Relaxed structures from a DFT study of interstitial H near the interface of orthorhombic Hf0.5Zr0.5O2(100) on amorphous Al2O3

They can include metastable forms and reference structures, such as a clean host or a free molecule. Learned potentials proposed many of the starting structures, and made any amorphous part.

A periodic cell (Al54HHf25O181Zr25, net moment 1 μB), relaxed in r2SCAN:
286
Lattice="11.3069 0 0 0.0483 11.343 0 0 0 24.4208" pbc="T T T"
O 7.117 3.97 0.047
O 6.2 1.595 0.079
O 1.4 3.413 0.147
O 8.63 6.123 0.148
O 3.631 8.177 0.122
O 7.533 8.688 0.106
O 4.501 10.754 0.083
O 4.695 4.481 0.21
O 10.095 10.075 0.371
O 8.963 2.175 0.462
O 11.14 6.452 0.485
O 1.835 10.994 0.501
Zr 6.425 11.111 0.961
Zr 1.919 1.658 1.138
Zr 4.156 6.384 1.066
Zr 8.87 4.258 1.151
Zr 11.111 8.313 1.241
Hf 1.081 5.069 1.42
Hf 9.878 0.62 1.544
Hf 5.546 3.046 1.454
Hf 7.56 7.219 1.509
Hf 3.264 9.737 1.473
O 3.796 1.82 1.783
O 8.179 10.946 1.948
O 10.662 4.027 2.046
O 1.562 8.603 2.058
O 5.942 6.164 2.216
O 9.448 7.923 2.409
O 0.423 1.135 2.484
O 2.801 5.639 2.523
O 5.099 10.218 2.468
O 7.318 3.412 2.552
O 6.073 1.218 2.687
O 3.877 8 2.73
O 1.639 3.396 2.771
O 8.379 5.673 2.787
O 10.58 10.276 2.844
O 0.373 6.417 3.07
O 7.101 8.542 3.099
O 2.652 10.943 3.113
O 9.397 1.766 3.195
O 4.88 3.94 3.205
Zr 4.362 0.642 3.733
Zr 8.815 9.663 3.718
Zr 11.156 2.89 3.785
Zr 2.125 7.432 3.794
Zr 6.597 5.13 3.873
Hf 7.565 1.847 4.074
Hf 3.079 4.083 4.117
Hf 9.889 6.372 4.08
Hf 5.338 8.656 4.098
Hf 0.811 10.898 4.096
O 3.175 2.02 4.611
O 10.008 4.339 4.643
O 0.943 8.859 4.631
O 7.716 11.12 4.606
O 5.445 6.614 4.688
O 0.149 1.278 5.121
O 2.412 5.823 5.119
O 9.218 8.097 5.086
O 4.691 10.393 5.123
O 6.941 3.533 5.181
O 5.804 1.308 5.351
O 1.316 3.548 5.402
O 8.102 5.835 5.382
O 3.559 8.127 5.375
O 10.368 10.372 5.413
O 8.848 2.022 5.812
O 4.35 4.288 5.832
O 11.135 6.564 5.798
O 6.631 8.849 5.798
O 2.088 11.076 5.826
Zr 1.963 1.783 6.42
Zr 8.748 4.083 6.423
Zr 4.226 6.365 6.416
Zr 11.008 8.634 6.405
Zr 6.513 10.912 6.399
Hf 9.988 0.614 6.72
Hf 0.965 5.14 6.728
Hf 7.762 7.425 6.725
Hf 5.495 2.867 6.752
Hf 3.259 9.696 6.752
O 6.083 6.255 7.247
O 3.799 1.705 7.288
O 10.585 3.981 7.291
O 1.541 8.561 7.276
O 8.336 10.804 7.276
O 0.46 1.108 7.732
O 2.731 5.658 7.704
O 7.262 3.416 7.762
O 9.529 7.944 7.762
O 5.06 10.187 7.801
O 6.185 1.142 8.002
O 1.616 3.385 8.049
O 8.451 5.671 8.003
O 3.904 7.947 7.999
O 10.662 10.2 8.015
O 0.367 6.276 8.448
O 9.4 1.778 8.464
O 4.896 3.976 8.488
O 7.157 8.512 8.458
O 2.676 10.782 8.492
Zr 6.621 5.162 9.025
Zr 2.12 7.369 9.009
Zr 4.426 0.545 9.07
Zr 11.111 2.858 9.057
Zr 8.853 9.72 9.079
Hf 0.832 10.804 9.301
Hf 7.611 1.856 9.412
Hf 3.104 3.967 9.382
Hf 9.88 6.402 9.362
Hf 5.373 8.582 9.415
O 5.365 6.537 9.838
O 3.171 1.937 9.936
O 0.898 8.781 9.894
O 7.758 11.19 9.943
O 10.077 4.377 10.007
O 2.423 5.7 10.239
O 0.164 1.179 10.3
O 7.026 3.596 10.352
O 9.274 8.119 10.43
O 8.055 5.897 10.571
O 4.623 10.3 10.561
O 10.305 10.43 10.633
O 5.722 1.391 10.69
O 1.29 3.453 10.717
O 3.482 8.034 10.658
O 6.75 8.891 11.019
O 8.895 2.044 11.168
O 4.344 4.222 11.226
O 11.106 6.611 11.182
O 2.03 10.866 11.211
Zr 1.865 1.52 11.525
Zr 4.082 6.264 11.638
Zr 11.048 8.756 11.643
Zr 8.618 4.167 11.667
Zr 6.476 10.867 11.654
Hf 0.777 5.038 11.857
Hf 7.854 7.423 11.979
Hf 3.383 9.524 12.117
Hf 9.993 0.608 12.152
Hf 5.324 2.715 12.218
O 5.899 6.84 12.367
O 10.447 4.131 12.677
O 2.31 5.896 12.737
O 8.437 10.695 12.708
O 3.407 1.949 12.753
O 1.472 8.523 12.806
O 0.36 1.631 12.939
O 7.081 3.412 12.978
O 8.326 5.728 13.141
O 9.647 8.085 13.135
O 11.074 10.348 13.134
O 6.065 0.941 13.212
O 5.179 9.767 13.291
O 3.784 7.671 13.383
O 9.403 1.991 13.935
O 1.351 3.843 13.948
Al 5.586 7.836 13.899
O 7.37 8.258 13.905
O 2.831 10.47 13.894
Al 10.95 2.971 13.954
Al 2.087 7.156 14.027
Al 8.685 9.527 14.05
O 4.396 3.773 14.119
Al 2.876 2.866 14.174
Al 1.174 9.915 14.178
Al 7.889 2.739 14.368
O 0.285 6.379 14.511
Al 10.132 7.339 14.741
Al 6.388 0.316 14.808
Al 7.639 5.757 14.759
O 5.891 6.079 14.825
Al 4.18 9.982 14.986
Al 4.455 5.131 15.175
O 1.612 8.419 15.285
O 7.781 10.547 15.276
O 8.044 4.152 15.446
Al 0.961 4.958 15.397
O 2.753 5.796 15.352
O 10.04 9.043 15.399
O 6.988 1.794 15.503
O 5.066 8.456 15.502
O 2.394 2.055 15.556
O 10.785 3.892 15.618
O 0.767 10.971 15.64
O 8.858 6.625 15.791
O 5.08 11.307 15.821
H 7.784 8.375 16.395
Al 1.7 0.863 16.51
O 3.203 9.997 16.545
Al 11.005 9.964 16.578
Al 9.341 4.01 16.66
O 4.439 4.837 16.943
Al 2.224 8.65 16.92
Al 8.216 10.404 16.963
Al 5.222 7.835 17.134
Al 7.314 2.005 17.19
O 1.201 5.245 17.23
O 9.067 2.345 17.285
O 8.05 8.651 17.293
O 9.828 10.941 17.444
Al 2.946 5.65 17.456
O 6.476 6.536 17.499
O 3.401 7.402 17.54
Al 4.36 11.012 17.496
O 0.508 1.391 17.745
O 7.277 0.32 17.786
Al 8.53 6.858 17.775
O 0.725 9.155 17.788
O 2.837 0.676 17.882
O 6.425 3.207 17.944
Al 5.921 4.844 17.927
O 5.336 9.399 17.919
O 8.906 5.073 18.014
Al 10.147 1.246 18.176
O 10.346 7.111 18.327
Al 0.278 5.863 18.608
O 5.053 0.2 19.078
Al 1.668 1.103 19.175
O 3.154 5.395 19.298
O 1.356 7.068 19.337
Al 0.073 8.352 19.301
Al 6.925 0.113 19.511
Al 5.018 9.323 19.628
O 1.692 2.87 19.73
O 5.861 4.958 19.693
O 7.991 6.851 19.693
O 10.208 2.117 19.758
O 10.882 4.746 19.766
O 3.225 9.201 19.834
Al 3.116 7.262 19.917
O 5.003 7.535 19.852
O 8.768 0.181 20.046
Al 9.062 5.137 19.965
O 0.546 11.172 19.97
O 9.848 8.928 20.119
Al 3.072 3.903 20.235
O 4.455 2.838 20.313
O 8.134 3.706 20.317
Al 6.318 6.494 20.328
O 6.805 1.642 20.37
Al 0.098 3.202 20.407
O 6.486 10.002 20.373
O 2.757 0.559 20.53
Al 4.441 1.085 20.47
Al 6.283 3.389 20.479
Al 8.606 1.982 20.636
Al 10.252 10.617 20.658
Al 2.056 10.245 20.75
O 0.859 8.892 20.957
Al 8.934 7.723 21.148
O 9.328 6.008 21.547
O 3.068 7.169 21.822
O 2.529 4.309 21.925
O 5.011 0.283 21.968
O 7.763 8.71 22.048
O 0.23 2.759 22.11
O 6.432 6.268 22.06
Al 6.349 10.299 22.125
O 6.243 3.521 22.284
O 8.754 2.064 22.394
O 0.486 6.356 22.405
Al 0.288 8.117 22.419
O 2.794 10.094 22.41
O 10.336 10.568 22.403
O 5.312 8.892 22.545
Al 2.135 5.897 22.665
Al 3.615 8.569 22.835
Al 1.807 2.983 22.908
O 9.885 7.99 22.885
Al 3.648 0.139 23.12
Al 6.609 7.778 23.116
Al 10.065 6.002 23.296
O 2.752 1.61 23.372
Al 7.317 2.491 23.411
Al 10.194 2.47 23.418
Al 6.056 4.983 23.402
Al 8.859 9.588 23.422
O 7.463 10.883 23.386
O 10.038 4.226 23.755
O 0.839 8.936 23.833
Al 0.27 10.682 23.828
O 11.152 1.104 24.23
O 5.923 6.68 24.319
O 2.423 5.843 24.379

A periodic cell (Al54HHf25O181Zr25, net moment 1 μB), relaxed in r2SCAN:
286
Lattice="11.3069 0 0 0.0483 11.343 0 0 0 24.4208" pbc="T T T"
O 6.194 1.597 0.084
O 7.108 3.965 0.051
O 3.619 8.185 0.105
O 7.526 8.699 0.112
O 4.486 10.773 0.093
O 1.395 3.41 0.169
O 4.692 4.483 0.206
O 8.619 6.125 0.159
O 10.075 10.094 0.377
O 8.953 2.175 0.468
O 11.126 6.459 0.513
O 1.808 10.994 0.52
Zr 6.412 11.104 0.946
Zr 4.137 6.388 1.048
Zr 1.903 1.649 1.145
Zr 8.857 4.261 1.15
Zr 11.087 8.33 1.233
Hf 1.069 5.071 1.417
Hf 9.859 0.625 1.545
Hf 5.534 3.046 1.452
Hf 7.537 7.218 1.504
Hf 3.243 9.733 1.457
O 3.781 1.821 1.796
O 8.16 10.947 1.961
O 10.645 4.03 2.06
O 1.537 8.599 2.063
O 5.92 6.162 2.222
O 9.431 7.924 2.418
O 0.398 1.138 2.495
O 2.787 5.64 2.524
O 5.077 10.214 2.468
O 7.298 3.413 2.562
O 6.056 1.215 2.693
O 3.853 7.999 2.725
O 1.62 3.396 2.781
O 8.358 5.674 2.791
O 10.561 10.273 2.852
O 0.36 6.4 3.099
O 7.08 8.539 3.103
O 2.629 10.942 3.114
O 9.374 1.765 3.208
O 4.861 3.934 3.213
Zr 4.336 0.646 3.72
Zr 8.79 9.663 3.711
Zr 11.133 2.894 3.783
Zr 2.1 7.43 3.788
Zr 6.574 5.132 3.867
Hf 7.54 1.847 4.075
Hf 3.057 4.086 4.113
Hf 9.866 6.373 4.077
Hf 5.311 8.657 4.087
Hf 0.789 10.897 4.096
O 3.148 2.02 4.617
O 0.92 8.858 4.642
O 7.693 11.118 4.617
O 9.979 4.338 4.655
O 5.415 6.614 4.691
O 0.122 1.278 5.129
O 2.389 5.824 5.13
O 9.192 8.098 5.093
O 4.664 10.392 5.117
O 6.915 3.534 5.193
O 5.778 1.307 5.36
O 1.286 3.553 5.404
O 8.073 5.836 5.38
O 3.531 8.128 5.375
O 10.341 10.372 5.427
O 8.817 2.02 5.828
O 4.322 4.288 5.839
O 11.101 6.563 5.816
O 6.599 8.848 5.804
O 2.061 11.079 5.831
Zr 1.92 1.787 6.408
Zr 8.725 4.088 6.42
Zr 4.201 6.365 6.411
Zr 10.979 8.633 6.407
Zr 6.483 10.906 6.389
Hf 9.955 0.612 6.727
Hf 5.475 2.874 6.745
Hf 0.939 5.141 6.73
Hf 7.74 7.422 6.719
Hf 3.233 9.695 6.738
O 6.06 6.246 7.246
O 3.762 1.708 7.28
O 10.558 3.975 7.299
O 1.508 8.578 7.295
O 8.296 10.808 7.298
O 0.428 1.105 7.743
O 2.708 5.654 7.719
O 7.242 3.408 7.783
O 9.498 7.949 7.772
O 5.021 10.2 7.791
O 6.125 1.152 8.021
O 8.429 5.671 7.995
O 3.873 7.952 7.995
O 10.624 10.199 8.037
O 1.581 3.385 8.05
O 9.37 1.752 8.488
O 4.867 3.968 8.487
O 0.345 6.285 8.458
O 7.135 8.507 8.459
O 2.649 10.797 8.493
Zr 4.355 0.586 9.035
Zr 6.595 5.153 9.02
Zr 2.091 7.391 9.018
Zr 11.081 2.854 9.062
Zr 8.813 9.715 9.088
Hf 0.797 10.808 9.312
Hf 7.575 1.85 9.426
Hf 3.062 4.007 9.365
Hf 9.86 6.393 9.364
Hf 5.348 8.589 9.4
O 5.337 6.54 9.811
O 3.135 1.959 9.912
O 0.886 8.799 9.934
O 7.649 11.166 9.943
O 10.025 4.36 9.986
O 2.387 5.729 10.245
O 0.15 1.178 10.323
O 6.951 3.575 10.393
O 9.256 8.11 10.434
O 8.026 5.873 10.547
O 4.683 10.336 10.485
O 10.259 10.43 10.645
O 5.68 1.357 10.691
O 1.266 3.475 10.728
O 3.483 8.072 10.663
O 6.705 8.879 11.024
O 8.862 2.021 11.168
O 4.303 4.226 11.2
O 11.071 6.595 11.217
O 2.067 10.906 11.194
Zr 1.856 1.551 11.54
Zr 4.078 6.277 11.611
Zr 8.616 4.161 11.663
Zr 11.02 8.755 11.689
Zr 6.415 10.891 11.685
Hf 0.793 5.052 11.916
Hf 7.831 7.4 11.947
Hf 3.341 9.552 12.142
Hf 9.999 0.604 12.175
Hf 5.344 2.78 12.198
O 5.895 6.723 12.349
O 8.344 10.732 12.632
O 3.413 1.962 12.749
O 10.433 4.104 12.668
O 2.374 5.896 12.741
O 0.368 1.625 12.944
O 1.445 8.484 12.856
O 7.097 3.438 12.998
O 8.347 5.734 13.119
O 11.102 10.361 13.127
O 6.082 1.003 13.188
O 9.608 8.121 13.179
O 5.12 9.923 13.166
O 3.829 7.695 13.386
O 7.255 8.264 13.77
O 9.408 1.955 13.926
O 1.363 3.855 13.863
Al 5.576 7.682 13.92
O 2.79 10.41 13.932
Al 10.958 2.96 13.951
Al 8.386 9.588 13.972
O 4.443 3.757 14.115
Al 2.155 7.116 14.067
Al 2.889 2.898 14.166
Al 1.132 9.815 14.291
Al 7.912 2.736 14.374
O 0.363 6.317 14.449
Al 10.231 7.303 14.696
Al 6.256 0.435 14.827
Al 7.716 5.726 14.765
O 5.948 6.043 14.824
Al 4.14 9.949 15.046
H 9.728 9.464 15.125
Al 4.509 5.094 15.22
O 7.555 10.583 15.232
O 1.863 8.347 15.338
O 8.147 4.139 15.445
Al 1.017 4.91 15.407
O 2.803 5.728 15.355
O 6.939 1.872 15.509
O 5.224 8.511 15.48
O 10.741 8.818 15.53
O 2.307 2.23 15.599
O 10.844 3.832 15.606
O 8.933 6.66 15.71
O 0.853 10.998 15.693
O 4.894 0.06 15.792
Al 1.658 0.982 16.535
O 3.265 9.956 16.632
Al 9.421 3.945 16.692
Al 11.192 10.024 16.767
Al 8.177 10.329 16.877
O 4.49 4.838 16.972
Al 6.132 8.156 16.976
Al 2.32 8.599 17.019
Al 7.333 2.007 17.195
O 1.204 5.222 17.231
O 7.893 8.639 17.24
O 9.086 2.297 17.316
O 6.682 6.47 17.426
O 9.801 10.855 17.379
Al 2.969 5.62 17.496
Al 4.339 11.066 17.512
Al 8.606 6.906 17.649
O 7.294 0.307 17.72
O 0.426 1.313 17.797
O 3.203 7.334 17.808
O 2.811 0.739 17.868
Al 5.978 4.872 17.932
O 0.874 9.198 17.947
O 5.419 9.455 17.918
O 6.485 3.229 17.969
O 9.046 5.098 17.976
Al 10.053 1.13 18.306
O 10.378 7.184 18.266
Al 0.251 5.867 18.588
O 5.08 0.317 19.019
Al 1.641 1.1 19.196
O 3.156 5.328 19.317
Al 6.912 0.125 19.435
Al 0.102 8.326 19.356
O 1.272 6.985 19.496
Al 5.05 9.238 19.6
O 5.878 4.962 19.693
O 8.021 6.83 19.714
O 10.228 2.17 19.797
O 1.693 2.856 19.753
O 10.884 4.774 19.791
Al 3.12 7.227 19.776
O 3.27 9.21 19.847
O 8.878 0.22 19.873
O 5.047 7.502 19.88
Al 9.076 5.167 19.958
O 0.549 11.189 20.013
O 9.866 8.915 20.153
O 4.48 2.832 20.334
O 8.142 3.737 20.313
Al 3.082 3.874 20.259
O 6.87 1.629 20.36
Al 0.113 3.243 20.431
Al 6.352 6.475 20.353
O 6.472 10.043 20.351
O 2.771 0.55 20.518
Al 4.444 1.084 20.458
Al 6.302 3.383 20.457
Al 8.636 2.027 20.63
Al 10.275 10.602 20.665
Al 2.086 10.236 20.751
O 0.864 8.927 20.997
Al 8.933 7.715 21.154
O 9.337 6.009 21.576
O 3.078 7.165 21.806
O 2.538 4.298 21.945
O 5.017 0.305 21.967
O 7.76 8.721 22.042
O 0.233 2.782 22.135
O 6.453 6.264 22.088
Al 6.341 10.314 22.105
O 6.257 3.518 22.276
O 8.758 2.064 22.394
O 0.484 6.356 22.446
Al 0.291 8.112 22.432
O 2.802 10.1 22.422
O 10.286 10.591 22.412
Al 2.146 5.907 22.643
O 5.318 8.907 22.551
Al 3.618 8.559 22.799
Al 1.809 2.99 22.928
O 9.883 8.001 22.912
Al 3.653 0.147 23.11
Al 6.605 7.789 23.118
Al 10.065 6.007 23.303
O 2.742 1.606 23.39
Al 7.311 2.487 23.403
Al 10.194 2.479 23.419
Al 6.06 4.979 23.397
Al 8.851 9.597 23.413
O 7.447 10.89 23.383
O 10.034 4.231 23.778
O 0.82 8.954 23.844
Al 0.249 10.694 23.826
O 11.144 1.112 24.238
O 5.916 6.694 24.332
O 2.414 5.84 24.376

A periodic cell (Al54HHf25O181Zr25, charge +1), relaxed in r2SCAN:
286
Lattice="11.3069 0 0 0.0483 11.343 0 0 0 24.4208" pbc="T T T"
O 7.096 3.944 0.043
O 6.185 1.577 0.085
O 3.604 8.171 0.112
O 7.501 8.691 0.12
O 4.474 10.76 0.097
O 1.376 3.394 0.167
O 4.679 4.467 0.218
O 8.604 6.109 0.152
O 10.067 10.073 0.385
O 8.972 2.162 0.498
O 11.113 6.437 0.513
O 1.8 10.973 0.527
Zr 6.41 11.078 0.934
Zr 4.124 6.371 1.048
Zr 1.894 1.634 1.139
Zr 8.852 4.239 1.141
Zr 11.082 8.306 1.225
Hf 1.059 5.052 1.413
Hf 9.858 0.604 1.548
Hf 5.525 3.025 1.451
Hf 7.528 7.198 1.496
Hf 3.233 9.719 1.459
O 3.772 1.8 1.805
O 8.152 10.932 1.97
O 10.636 4.024 2.073
O 1.529 8.584 2.066
O 5.911 6.146 2.223
O 9.423 7.905 2.412
O 0.396 1.118 2.5
O 2.779 5.62 2.525
O 5.071 10.196 2.474
O 7.292 3.393 2.558
O 6.052 1.197 2.699
O 3.847 7.98 2.728
O 1.617 3.374 2.78
O 8.353 5.655 2.788
O 10.554 10.257 2.872
O 0.357 6.389 3.097
O 7.073 8.522 3.103
O 2.626 10.92 3.13
O 9.376 1.745 3.221
O 4.858 3.915 3.216
Zr 4.331 0.629 3.715
Zr 8.778 9.641 3.699
Zr 11.13 2.874 3.779
Zr 2.094 7.417 3.782
Zr 6.573 5.11 3.854
Hf 7.539 1.826 4.067
Hf 3.053 4.069 4.103
Hf 9.863 6.356 4.061
Hf 5.303 8.646 4.078
Hf 0.785 10.881 4.103
O 3.153 2.005 4.631
O 0.922 8.843 4.65
O 7.701 11.1 4.632
O 9.981 4.321 4.661
O 5.423 6.603 4.691
O 0.125 1.262 5.142
O 2.394 5.808 5.128
O 9.195 8.079 5.085
O 4.667 10.379 5.13
O 6.92 3.513 5.188
O 5.78 1.289 5.37
O 1.287 3.537 5.404
O 8.072 5.815 5.373
O 3.532 8.118 5.379
O 10.353 10.353 5.463
O 8.82 2 5.839
O 4.326 4.275 5.84
O 11.109 6.55 5.809
O 6.602 8.839 5.8
O 2.067 11.066 5.847
Zr 1.927 1.772 6.404
Zr 8.729 4.065 6.402
Zr 4.212 6.353 6.392
Zr 10.99 8.609 6.406
Zr 6.489 10.889 6.381
Hf 9.955 0.594 6.741
Hf 5.471 2.861 6.734
Hf 0.952 5.131 6.711
Hf 7.745 7.406 6.686
Hf 3.244 9.687 6.739
O 6.063 6.241 7.245
O 3.768 1.69 7.301
O 10.568 3.979 7.303
O 1.522 8.573 7.299
O 8.29 10.797 7.328
O 2.721 5.64 7.715
O 0.435 1.084 7.757
O 7.234 3.398 7.771
O 9.495 7.927 7.752
O 5.035 10.185 7.816
O 6.132 1.135 8.041
O 1.599 3.372 8.048
O 8.429 5.649 7.98
O 3.896 7.941 7.997
O 10.605 10.183 8.098
O 0.366 6.279 8.449
O 7.141 8.492 8.444
O 9.376 1.775 8.491
O 4.878 3.96 8.494
O 2.669 10.782 8.524
Zr 4.368 0.572 9.046
Zr 11.088 2.863 9.041
Zr 6.593 5.162 9.008
Zr 2.128 7.359 8.994
Zr 8.78 9.683 9.1
Hf 9.858 6.367 9.309
Hf 0.806 10.796 9.317
Hf 7.563 1.884 9.393
Hf 3.079 3.998 9.358
Hf 5.361 8.58 9.399
O 5.336 6.538 9.824
O 3.166 1.955 9.938
O 0.943 8.776 9.917
O 10.04 4.366 9.995
O 7.775 11.219 10.006
O 0.131 1.172 10.324
O 2.429 5.717 10.252
O 6.975 3.6 10.373
O 9.316 8.084 10.401
O 8.031 5.909 10.54
O 4.739 10.326 10.535
O 5.729 1.347 10.717
O 1.283 3.463 10.715
O 3.502 8.07 10.679
O 10.37 10.375 10.763
O 6.84 8.931 10.959
O 8.857 2.078 11.162
O 4.338 4.231 11.236
O 11.119 6.59 11.178
O 2.079 10.9 11.231
Zr 1.869 1.546 11.537
Zr 4.091 6.278 11.642
Zr 11.09 8.632 11.614
Zr 8.595 4.214 11.66
Zr 6.529 10.883 11.711
Hf 0.802 5.025 11.898
Hf 9.956 0.7 12.048
Hf 7.877 7.447 11.958
Hf 3.416 9.55 12.128
Hf 5.333 2.749 12.22
O 5.903 6.888 12.318
O 10.426 4.145 12.666
O 2.322 5.967 12.727
O 8.47 10.714 12.71
O 3.41 1.964 12.763
O 0.341 1.667 12.898
O 1.444 8.6 12.868
O 7.091 3.415 12.983
O 8.319 5.753 13.108
O 6.115 0.93 13.225
O 9.71 8.14 13.152
O 5.233 9.788 13.179
O 3.803 7.723 13.438
O 11.123 10.543 13.419
O 7.393 8.285 13.821
O 9.418 1.966 13.911
Al 10.945 2.994 13.945
O 1.358 3.885 13.88
Al 5.63 7.819 13.889
O 2.918 10.449 13.935
O 4.413 3.796 14.126
Al 2.121 7.138 14.096
Al 8.675 9.527 14.085
H 10.951 11.168 14.148
Al 2.883 2.907 14.179
Al 1.31 9.855 14.308
Al 7.915 2.739 14.372
O 0.318 6.384 14.502
Al 7.686 5.751 14.764
O 5.929 6.087 14.77
Al 10.186 7.371 14.771
Al 6.414 0.348 14.857
Al 4.244 9.952 15.053
Al 4.488 5.164 15.203
O 2.768 5.796 15.342
O 7.799 10.568 15.273
O 8.111 4.151 15.423
Al 0.971 4.955 15.417
O 1.649 8.393 15.357
O 10.059 9.058 15.444
O 6.994 1.833 15.512
O 2.292 2.119 15.536
O 5.286 8.525 15.499
O 10.813 3.863 15.593
O 8.916 6.622 15.742
O 0.803 10.956 15.706
O 5.081 11.335 15.825
Al 1.656 0.934 16.548
O 3.254 9.948 16.561
Al 9.381 3.976 16.677
Al 11.029 9.941 16.662
O 4.454 4.87 16.952
Al 6.122 8.143 17.018
Al 2.258 8.638 17.023
Al 8.218 10.3 16.975
Al 7.332 1.986 17.209
O 1.184 5.221 17.232
O 9.084 2.317 17.294
O 7.859 8.627 17.34
O 6.651 6.449 17.419
Al 2.94 5.64 17.507
O 9.819 10.896 17.469
Al 4.352 11.023 17.517
Al 8.563 6.884 17.689
O 7.297 0.29 17.756
O 0.461 1.392 17.779
O 3.14 7.36 17.791
O 2.804 0.674 17.869
O 6.449 3.214 17.93
Al 5.945 4.854 17.918
O 0.755 9.168 17.863
O 5.354 9.425 17.935
O 8.997 5.079 17.994
Al 10.102 1.191 18.25
O 10.345 7.159 18.256
Al 0.222 5.85 18.6
O 5.065 0.298 19.025
Al 1.643 1.095 19.198
O 3.122 5.335 19.318
Al 0.055 8.325 19.338
Al 6.898 0.104 19.474
O 1.231 6.988 19.493
Al 5.003 9.226 19.621
O 5.854 4.947 19.679
O 7.985 6.812 19.715
O 10.188 2.121 19.795
O 1.669 2.847 19.761
O 10.851 4.74 19.785
Al 3.073 7.231 19.786
O 3.219 9.203 19.835
O 4.999 7.487 19.88
O 8.778 0.176 20.007
Al 9.04 5.135 19.965
O 0.526 11.187 19.991
O 9.831 8.901 20.146
O 4.446 2.829 20.326
O 8.113 3.701 20.318
Al 3.051 3.874 20.261
O 6.806 1.625 20.375
Al 0.077 3.208 20.428
Al 6.312 6.462 20.35
O 6.427 10.013 20.361
O 2.76 0.544 20.524
Al 4.441 1.079 20.462
Al 6.267 3.376 20.46
Al 8.591 1.978 20.648
Al 10.243 10.594 20.668
Al 2.053 10.238 20.755
O 0.828 8.929 20.984
Al 8.902 7.699 21.151
O 9.309 5.992 21.572
O 3.039 7.163 21.806
O 2.511 4.288 21.948
O 5.001 0.293 21.976
O 7.737 8.707 22.049
O 0.204 2.753 22.133
O 6.421 6.252 22.084
Al 6.321 10.293 22.111
O 6.21 3.516 22.275
O 8.722 2.054 22.414
O 0.458 6.345 22.44
Al 0.267 8.104 22.42
O 2.777 10.092 22.423
O 10.286 10.567 22.418
Al 2.119 5.896 22.645
O 5.29 8.892 22.557
Al 3.588 8.548 22.806
Al 1.783 2.972 22.922
O 9.862 7.984 22.912
Al 3.637 0.134 23.113
Al 6.58 7.776 23.117
Al 10.047 5.991 23.295
O 2.724 1.593 23.396
Al 7.259 2.481 23.378
Al 10.172 2.456 23.428
Al 6.039 4.971 23.401
Al 8.84 9.58 23.413
O 7.432 10.873 23.388
O 10.023 4.214 23.777
O 0.809 8.93 23.839
Al 0.241 10.672 23.826
O 11.138 1.089 24.24
O 5.903 6.677 24.335
O 2.4 5.827 24.376
